- PbSnSeTe (space group Pmm2), neutral Sn vacancy (next to 4 Se and 2 Te), 32-atom cell, from the pure elements: DFT (PBEsol) defect formation energy 1.21 eV
- Ir3Cu2 (space group #166), (0001) surface plane, 10.7 Å film: DFT (r2SCAN) avg. NN distance r_NN 2.596 angstrom, extent of the slab's atomic coordinates along the surface normal 8.364 angstrom, shortest interatomic distance d_min 2.592 angstrom